crystal  case  theory  remark  initial-state Ga 1s core-level shift (CLS) from the mean Ga binding energy in the defect-free film [eV]  initial-state Ga 1s core-level binding energy shift relative to the same atom in the defect-free structure [eV]
melt-quenched amorphous InGaZnO4 (quench rate 3 K/ps)  Ga atom (bonded to 4 O and 1 H; to 4 O without the defect; 1.99 Å from the defect) at an O vacancy holding one H (charge -1; as H on metal; the missing O was bonded to 1 Ga and 3 Zn; nearest metals Zn at 2.0 Å, Ga at 2.0 Å, In at 2.1 Å, Zn at 2.8 Å and Ga at 2.9 Å)  DFT-r2SCAN  not checked against measurements; a learned potential made the glass; metals trap two of the electrons, and in HSE06 such forms are almost never as stable as charge +1; without the cell's charged background, about 0.2 eV higher per unit of positive charge; with the core hole its sign may differ  -0.03  -0.17